compound  symmetry  system  theory  remark  effective defect formation energy in the stoichiometric compound at low temperature [eV]
Al3Zr  I4/mmm  interstitial Al, D023 structure  PBEsol + dilute-defect thermodynamics  not checked against measurements; a host atom left its site as it relaxed  2.36
YAl$_2$  Fd-3m, cubic  aluminum-on-yttrium antisite  RPBE + dilute-defect thermodynamics  not checked against measurements  1.64
MoAl$_5$  R-3c, rhombohedral  molybdenum-site vacancy  PBEsol + dilute-defect thermodynamics  not checked against measurements  1.26
AlHf  Cmcm, orthorhombic  hafnium-on-aluminum antisite  PBEsol + dilute-defect thermodynamics  not checked against measurements  1.16
WAl$_5$  P6$_3$22, hexagonal  tungsten self-interstitial  r2SCAN + dilute-defect thermodynamics  not checked against measurements; a host atom left its site as it relaxed; may depend on the cell's size  6.20
W$_5$Si$_3$  I4/mcm, tetragonal  tungsten self-interstitial, having pushed one Si off its site  r2SCAN + dilute-defect thermodynamics  not checked against measurements; may not be converged with the cell's size  5.58
VAl$_3$  I4/mmm, tetragonal  vanadium self-interstitial, D022 structure  PBEsol + dilute-defect thermodynamics  not checked against measurements; a host atom left its site as it relaxed; may not be converged with the cell's size  4.89
ZrSi  Cmcm, orthorhombic  zirconium-site vacancy  PBEsol + dilute-defect thermodynamics  not checked against measurements  2.43
ScAl$_2$  Fd-3m, cubic  aluminum-on-scandium antisite  PBEsol + dilute-defect thermodynamics  not checked against measurements  1.43
TaSi$_2$  P6$_2$22, hexagonal  tantalum-site vacancy  RPBE + dilute-defect thermodynamics  not checked against measurements  1.74
TiSi  Pnma  interstitial Si  RPBE + dilute-defect thermodynamics  not checked against measurements  4.04
OsSi  Pm-3m  Os on Si's site  r2SCAN + dilute-defect thermodynamics  not checked against measurements  4.53